Simulation summary

According to r2SCAN, a (11-20)-oriented surface of trigonal Ni2AgCuAl6 (P3m1, No. 156) (4.1 Å thick) has a specific surface energy of 1.39 J/m2. At the optPBE-vdW level, a (110)-oriented slab of WIr2Al (~10 Å thick, outermost Al replaced by Ag) shows a work function φ of 5.17 eV. At the HSE06 level, a mercury dopant on an indium site in monoclinic ordered In0.25Al0.75As0.5Sb0.5 (Cm, No. 8) (1/4 substitution) shows a calculated max. energy gap near E_F of 0.947 eV and a calculated HOMO-LUMO energy gap ΔE_HL of 0.000 eV. According to vdW-DF-cx, the (110) surface of InAlP2 (I-42d) (8.0 Å film) has an EA of 4.12 eV. According to HSE06, orthorhombic Y2FePt3Si4 (C222, No. 21) has a N(E) within ~0.4 eV of E_F of 0.287 states/eV per atom. At the r²SCAN+SOC level, Pt substituting for Cu (site 3 of 4) in Mg3Cu8Zn (Cm) (1 in 24) shows a N(E) within ~0.4 eV of E_F of 0.354 states/eV per atom. According to PBEsol, orthorhombic RhCo2Ir6 (Immm, No. 71) (remark: doubtful) has a net spin moment of 0.13 μ_B/atom. According to PBEsol, a nitrogen dopant on an oxygen site (site 2 of 2) in monoclinic CuAsO4 (C2/c, No. 15) (3.12% N doping) has a calculated max. energy gap near E_F of 0.910 eV and a calculated HOMO-LUMO energy gap ΔE_HL of 0.910 eV. At the optB88-vdW level, orthorhombic CuHg2AlTe4 (Pmn2_1, No. 31) (remark: doubtful: it includes the strain energy of another functional's geometry) shows a ΔH_f of -0.23 eV per atom. At the HSE06 level, hexagonal LaPdAs (P6_3/mmc, No. 194) (remark: doubtful: the average over energy may be far from the value at the Fermi level itself, and can even change the other way) shows a N(E) within ~0.4 eV of E_F of 0.316 states/eV per atom. At the HSE06 level, monoclinic In12Ga3Si2N13 (C2, No. 5) (two widely spaced dopants) (remark: doubtful: it includes the strain energy of another functional's geometry) shows a pair association energy (negative favors association) of -0.727 eV. At the HSE06 level, monoclinic Y4SiPTeSe (P2/m, No. 10) shows a calculated energy gap of 0.00 eV. According to LDA, triclinic ordered GaAs0.5Sb0.5 (P1, No. 1) has a calculated HOMO-LUMO energy gap ΔE_HL of 0.121 eV. According to r2SCAN, tetragonal ordered YGa0.2Al0.8 (P4/mmm, No. 123) has a N(E) within ~0.2 eV of E_F of 0.342 states/eV per atom. According to MACE-MPA-0 (machine-learned potential), cubic Ga3FeN4 (P-43m, No. 215) (remark: not the ground state) has a cell volume per atom of 11.8 Å³/atom. At the MGGAC level, CaLa2InO (P2/m) shows a N(E) within ~0.4 eV of E_F of 0.500 states/eV per atom. According to r2SCAN, the (10-10) surface of K4ZnSb2 (R-3m) (5.1 Å film) (remark: doubtful) has a calculated direct gap E_g,dir of 0.709 eV. At the BEEF-vdW level, the (010) surface of MgMnZn6 (Amm2) (12.4 Å film) shows a net spin moment of 0.32 μ_B/atom. According to HSE06, tetragonal ordered Mg6ZnAl0.5Ga0.5 (P4/mmm, No. 123) (remark: doubtful: it includes the strain energy of another functional's geometry) has a ΔH_f of -0.02 eV per atom. At the DD-r²SCANH level, a neutral vacant selenium site in tetragonal ordered KNaS0.5Se0.5 (P4mm, No. 99) (simulation box of 48 atoms) shows a calculated HOMO-LUMO energy gap ΔE_HL of 2.372 eV. According to PBEsol, a neutral vacant gallium site in tetragonal LaCuZnGa2 (I-4m2, No. 119) (simulation box of 25 atoms) has a N(E) within ~0.4 eV of E_F of 0.565 states/eV per atom. At the PBEsol level, orthorhombic Ti3Rh (Cmcm, No. 63) shows a bulk modulus of 157 GPa. At the HSEsol level, hexagonal BaPdTe (P6_3/mmc, No. 194) shows a calculated max. energy gap near E_F of 0.611 eV and a calculated HOMO-LUMO energy gap ΔE_HL of 0.611 eV. At the SCAN+rVV10 level, a (010)-oriented slab of LaNi2Zn5 (film thickness ~7 Å, plane indexed on the ordered lattice) shows a N(E) within ~0.2 eV of E_F of 0.504 states/eV per atom.